Simulation summary

Ag3Pd (Pmm2, no. 25) | r²SCAN | enthalpy of formation -0.05 eV/atom